DFT results

| Crystal | Symmetry | Case | Theory | Result |
|---|---|---|---|---|
| LaO4Ta | #88 | (001) face, 8.6 Å thick film | vdW-DF2 | surface energy per unit area 0.9 J m⁻² |
| Ag2Cu3 | #166 | (10-11) face, 9.4 Å thick film | MACE-MPA-0 (machine-learned potential) | surface energy per unit area 0.9 J m⁻² |
| ScRuGa | P-62m | neutral Sc-on-Ru antisite, 27-atom cell | PBEsol | density of states within about 0.4 eV of the Fermi energy 0.595 states/eV per atom |
| Hf2O6Ti | #136 | (001) face, 14.0 Å thick film | r2SCAN | ionization potential (IP) 4.9 eV |